Calculated properties

the (0001) Ti2 W3 surface in R-3m (t_film = 4.6 Å) was studied in r²SCAN, where its calculated band gap equals 0.00 eV.
Within vdW-DF2, ordered W0.625Mo0.375 in R32 is found to have a calculated band gap of 0.00 eV.
Within GGA-PBEsol, YZrHCl in R3m is found to have a calculated band gap of 0.00 eV.
the (110) Ag1 Ga2 Pt3 surface in P4/mmm (t_film = 6.1 Å) was studied in r²SCAN, where its calculated band gap equals 0.00 eV.
Within HSE, a two-dimensional crystal of In1 S4 Tl5 in C2/m (2-layer slab) is found to have a calculated band gap of 1.18 eV.
Within DFT-LDA, the (100) surface of Sc4SbTe3 in I4/mmm (8.7 Å film) is found to have a calculated band gap of 0.00 eV.
The (001) surface of ZrPdIn2 in Cmcm (6.9 Å film) was studied in optB88-vdW, where its calculated band gap equals 0.00 eV.
Within HSEsol, the (110) Ba2 Mg1 Sr8 surface in C2/m (t_film = 18.2 Å) is found to have a calculated band gap of 0.00 eV.
Within HISS+SOC, the (010) Au3 Sb2 surface in Pbam (t_film = 8.4 Å) is found to have a calculated band gap of 0.00 eV.
Within HSE, a thin film exposing the (100) face of Ca1 Co2 Si2 (about 10 Å thick, with palladium in place of the outermost cobalt) is found to have a calculated band gap of 0.00 eV.
Within HISS, the (110) Ga1 Hf2 Nb1 surface in P4/mmm (t_film = 7.3 Å) is found to have a calculated band gap of 0.00 eV.
the (10-10) Al3 Nb2 Zn1 surface in P6_3/mmc (t_film = 4.4 Å) was studied in GGA-PBEsol, where its calculated band gap equals 0.00 eV.
Pb3SnS4 in P21/m was studied in r²SCAN, where its calculated band gap equals 0.83 eV.
The (110) surface of pyrite-type PbO2 in Pa-3 (3.8 Å film) was studied in r²SCAN, where its calculated band gap equals 1.19 eV. In experiments on bulk PbO2 (β, P42/mnm), the optical gap is 1.7 eV.
Within r²SCAN, a sheet of ScIBr in P21/m (2 layers) is found to have a calculated band gap of 0.00 eV.
Ca3 In3 Pd1 Sn2 in P-62m was studied in HSE, where its calculated band gap equals 0.00 eV.